Computed values

Compound  Symmetry  Case  Functional  Directionally averaged tensile surface stress [N/m]
tetragonal V4MoFe  No. 123  (100)-oriented surface, terminated by half a layer of V2Fe, with V2Mo beneath  r2SCAN meta-GGA  1.5
SmCu4Ag  F-43m  (110) surface, ending in half a plane of Cu over SmCu2Ag  r2SCAN meta-GGA  1.1
tetragonal Ca2CuFeO3Se  No. 129  (001)-oriented surface, terminated by half a layer of Cu, with Se beneath  r2SCAN meta-GGA  -1.0
tetragonal Ir5Sn7  No. 107  (110)-oriented surface, terminated by half a layer of Sn, with Sn beneath  r2SCAN meta-GGA  1.2
SrMnSb2  P4/nmm  (102) surface, ending in MnSb over Sr  r2SCAN+rVV10  0.3
trigonal Ti6O  No. 162  (10-10)-oriented surface, terminated by 2 Ti, with Ti2O beneath  r2SCAN meta-GGA  2.7
orthorhombic SrCo2Sn8  No. 66  (010)-oriented surface, terminated by half a layer of Sn, with 2 Sn and Sn beneath  r2SCAN meta-GGA  0.7
Ba2ScInS5  Cmc21  (100) surface, ending in Ba2ScInS5 over Ba2ScInS5  r2SCAN+rVV10  0.1